Computed values

Task: estimate the r2SCAN+rVV10 result for initially bare bixbyite-type Y2O3(111) after O → 2 Br exchange at 1.5 O sites per nm² (1.94 nm² slab cell) (remark: from a provisional projection).
Answer: mean Br-Y ICOHP (added Br bonded to 3 Y) -2.18 eV and mean Br-Y bond order ICOBI (added Br bonded to 3 Y) 0.34